With HSE06+D3, we obtain for sulfur dioxide (#19) (remark: doubtful: two programs disagree under rVV10) a unit-cell edge length a of 4.309 Å and a unit-cell edge length c of 8.829 Å. With GFN1-xTB (tight binding), we obtain for SiGe4C (#156) (pressure: 1.5 GPa) a DOS near E_F (about ±0.2 eV) of 0.114 states/eV per atom. Calculations on KVBr4Cl2 (I-4m2) with r2SCANh yield a calculated band gap of 1.32 eV. With PET-MAD-S 1.6 (machine-learned potential), we obtain for Sr3As2O8 (#166) a volume of 13.9 Å³ per atom.